## Mg3Sc4Hf (P4/mmm)
PET-OMat-S (machine-learned potential) results
remark: without LO-TO splitting
highest-frequency Γ mode without LO–TO splitting: 250 1/cm

## rhombohedral Y<sub>2</sub>N (R-3m), on the lattice of In2N
HSE06 results
remark: without LO-TO splitting
highest-frequency Γ mode without LO–TO splitting: 458 1/cm

## Hf3ZrSn2 (P-4m2), -1.5% biaxial strain in the (001) plane, other dimensions held
r2SCAN results
remark: without LO-TO splitting
highest-frequency Γ mode without LO–TO splitting: 242 1/cm

## tetragonal NbRu<sub>5</sub>Al<sub>4</sub> (P4/mmm)
PET-MAD-S 1.6 (machine-learned potential) results
remark: without LO-TO splitting
highest-frequency Γ mode without LO–TO splitting: 380 1/cm